DFT results

With r²SCAN, we obtain for ZnSiO3 in Pbca a shear modulus of elasticity of 52 GPa and a modulus of elasticity of 123 GPa.